{"compound": "V2O3", "space_group": "Iba2", "method": "r²SCAN+U", "rms displacement u_rms of V along [100] at T = 298 K [Å]": 0.059, "square root of the b-axis mean-square displacement of V at 298 K [Å]": 0.058, "u_rms,∥c(V, 298 K) [Å]": 0.060, "rms displacement u_rms of O along [100] at T = 298 K [Å]": 0.068, "square root of the b-axis mean-square displacement of O at 298 K [Å]": 0.067, "u_rms,∥c(O, 298 K) [Å]": 0.068}
{"compound": "Cu2CdGeTeSe3", "space_group": "Cm", "method": "r²SCAN+rVV10", "average on-site IFC (Cu) [N/m]": 67, "average on-site IFC (Cd) [N/m]": 82, "average on-site IFC (Ge) [N/m]": 178, "average on-site IFC (Te) [N/m]": 135, "average on-site IFC (Se) [N/m]": 131}
{"compound": "Co(O2)F2", "space_group": "P2/c", "method": "r²SCAN+U+rVV10 and HSE06", "frequency of the strongest IR mode [cm-1]": 358, "maximum IR mode intensity [km/mol]": 241, "total infrared intensity [km/mol]": 587, "wavenumber of the highest-lying longitudinal polar phonon [cm-1]": 1586}
{"compound": "Ag2HgSiSeS3", "space_group": "Cm", "system": "p-type transport", "method": "HSE06+SOC", "absolute Seebeck coefficient S(T = 600 K) at doping level N = 1e+18 cm⁻³ [uV/K]": 658, "absolute Seebeck coefficient S(T = 600 K) at doping level N = 1e+19 cm⁻³ [uV/K]": 459, "absolute Seebeck coefficient S(T = 600 K) at doping level N = 1e+20 cm⁻³ [uV/K]": 264, "absolute Seebeck coefficient S(T = 600 K) at doping level N = 1e+21 cm⁻³ [uV/K]": 100}